DFT results

Hf3Zr4P8 in C2/m; DFT-r2SCAN; average Bader charge of Hf: 1.87 e; average Bader charge of Zr: 1.80 e; average Bader charge of P: -1.60 e
LaPtAl in P-62m; DFT-r2SCAN; average Bader charge of La: 1.46 e; average Bader charge of Pt: -2.48 e; average Bader charge of Al: 1.02 e